r2SCAN+rVV10 gives monoclinic Tl3PaNp2S6 (C2/m) a magnetic moment of 0.83 Bohr magnetons per atom. DFT-r2SCAN gives tetragonal Li2ReF6 (P4_2/mnm) a magnetic moment of 0.00 Bohr magnetons per atom. r2SCAN+rVV10 gives orthorhombic USe2Br (Cmcm) a magnetic moment of 0.00 Bohr magnetons per atom. DFT-r2SCAN predicts that MnPd6Cu (P4/mmm) has a magnetic moment of 0.00 Bohr magnetons per atom. DFT-r2SCAN predicts that trigonal Np2N2Se (P-3m1) has a magnetic moment of 0.00 Bohr magnetons per atom. DFT-r2SCAN gives Y3CoIn3Sn2 (P-62m) a magnetic moment of 0.00 Bohr magnetons per atom. r2SCAN+rVV10 predicts that K2Mn3Te4 (Ibam) has a magnetic moment of 0.00 Bohr magnetons per atom. r2SCAN+U+rVV10 predicts that trigonal K2LiCrCl6 (P-3m1) has a magnetic moment of 0.00 Bohr magnetons per atom.